With PET-OMAD-S (machine-learned potential), we obtain for ZnAuLa₂Si₂ (112̄0) (space group P6̄m2) (6.4 Å thick film) a surface energy of 1.1 J/m². With GGA-PBEsol, we obtain for a zirconium-for-neptunium substitution in Ni₂Np (space group C2/m) (1 out of 12) a density of states within about 0.4 eV of the Fermi level of 1.862 states/eV per atom, a spin polarisation near the Fermi level of 1.41 %, a net spin moment of the cell of 3.696 μB and a largest spin moment on one atom of 2.967 μB.